Computed values

| Formula | System | Functional | Remark | Result |
|---|---|---|---|---|
| the gas-phase ligand exchange MoOF4 + SiH2I2 → MoOF3I + SiH2FI | - | PBE0-D3(BJ)//ωB97X-D3(BJ) | not checked against measurements; part of the path wasn't followed, so the barrier may be higher | enthalpy of the singlet transition state relative to the separated reactants at 298 K 44.1 kJ mol⁻¹ |
| the gas-phase ligand exchange Hf(N(CH3)2)4 + SiH2Cl2 → Hf(N(CH3)2)3Cl + SiH2ClN(CH3)2 | - | r2SCAN-D4//ωB97X-D3(BJ) | not checked against measurements; a far lower saddle may exist | ΔHTS (298 K, singlet, step 2 of 2, vs. separated reactants) -45.2 kJ mol⁻¹ |
| gas-phase ligand exchange Ti(N(CH3)2)2Cl2 + Al(CH3)3 → Ti(N(CH3)2)2(CH3)Cl + Al(CH3)2Cl | - | PBE0-D3(BJ)//ωB97X-D3(BJ) | not checked against measurements | ΔHTS (298 K, singlet, step 1 of 2, vs. separated reactants) -25.5 kJ mol⁻¹ |
| the gas-phase ligand exchange MoCp2Cl2 + AlH3 → MoHCpCl2 + AlH2Cp | - | PBE0-D3(BJ)//ωB97X-D3(BJ) | not checked against measurements | ΔHTS (298 K, singlet, step 1 of 2, vs. separated reactants) 67.3 kJ mol⁻¹ |
| gas-phase ligand exchange Ru(MeCp)2 + Al(CH3)3 → Ru(MeCp)(CH3) + Al(MeCp)(CH3)2 | - | ωB97M-V//ωB97X-D3(BJ) | not checked against measurements; one step's saddle wasn't found in DFT | ΔHTS (298 K, singlet, step 1 of 2, vs. separated reactants) 135.6 kJ mol⁻¹ |
| the gas-phase ligand exchange Ir(acac)3 + BH3 → IrH(acac)2 + BH2OC(CH3)(CHC(CH3)(O)) | acac: acetylacetonate | r2SCAN-D4//ωB97X-D3(BJ) | not checked against measurements | ΔHTS (298 K, singlet, step 1 of 2, vs. separated reactants) 14.4 kJ mol⁻¹ |
| gas-phase metathesis reaction Mo(N(CH₃)₂)4 + AlH₃ ⟶ MoH(N(CH₃)₂)3 + AlH₂(N(CH₃)₂) | - | ωB97M-V//ωB97X-D3(BJ) | not checked against measurements | ΔHTS (298 K, singlet, step 2 of 2, vs. separated reactants) -117.2 kJ mol⁻¹ |
| gas-phase ligand-exchange reaction RuOF₄ + Al(CH₃)₂Cl → RuOClF₃ + Al(CH₃)₂F | - | CCSD(T)//ωB97X-D3(BJ) | not checked against measurements; its basis overbinds saddles with such heavy atoms, so the barrier is probably too low | ΔHTS (298 K, singlet, step 2 of 2, vs. separated reactants) -96.4 kJ mol⁻¹ |
| the gas-phase protolysis Co(EtCp)2 + HI → Co(EtCp)I + EtCpH | EtCpH: 1-ethylcyclopentadiene | ωB97M-V//ωB97X-D3(BJ) | this method missed its lab check on activation energies | transition-state enthalpy at 298 K relative to the separated reactants, doublet path, step 2 of 2 46.3 kJ mol⁻¹ |
| protonolysis reaction Pt(OH)F₅(g) + H₂O(g) → Pt(OH)₂F₄(g) + HF(g) | - | PBE0-D3(BJ)//ωB97X-D3(BJ) | the same calculation in ωB97M-V missed its lab check on activation energies; strong spin-orbit coupling is left out | relative enthalpy of the triplet transition state for step 1 of 2 at 298 K (separated reactants = 0) 40.6 kJ mol⁻¹ |
| the gas-phase ligand exchange Co(acac)2 + SiH2I2 → Co(acac)I + SiH2IOC(CH3)(CHC(CH3)(O)) | acac: acetylacetonate | ωB97M-V//ωB97X-D3(BJ) | not checked against measurements | quartet-path TS enthalpy at 298 K, elementary step 2 of 2, from separated reactants 9.3 kJ mol⁻¹ |
| gas-phase ligand-exchange reaction RhCl₃ + SiH₂Cl₂ → RhHCl₂ + SiHCl₃ | - | CCSD(T)//ωB97X-D3(BJ) | not checked against measurements; DFT didn't confirm the whole path; a ground state's spin is unsure; part of the path wasn't followed, so the barrier may be higher; its basis overbinds saddles with such heavy atoms, so the barrier is probably too low | activation enthalpy on the triplet pathway at 298 K, separated-reactant reference -35.4 kJ mol⁻¹ |